compound, space group, theory, energy of formation [eV per atom]
Ba₃Pb₂SnS₆, C2, HSE06, -1.40